DFT results

Within DFT-r2SCAN, half-Heusler CoMnSb is found to have a magnetic polarization J of 0.73 T and a spin polarization P at the Fermi energy of 68 %. In the lab, CoMnSb (F-43m) shows a saturation moment per atom of 1.33 μB (C1b).
Within DFT-r2SCAN, PdRhSr2Zn (Imm2, No. 44) is found to have a width of the hyperbolic frequency range of 0.00 eV and an average imaginary part of the interband relative permittivity (800–2500 nm) of 21.